First-principles data

formula, space group, case, functional, DOS within ~0.2 eV of EF [states/eV per atom]
Sc5GeS4, -, "(110) film, about 12 Å thick ({210} on the underlying cubic axes), with In for the outermost Sc", mBEEF, 0.211
Ta2Ge, #62, "(100) face, 6.8-Å-thick slab", r²SCAN, 0.608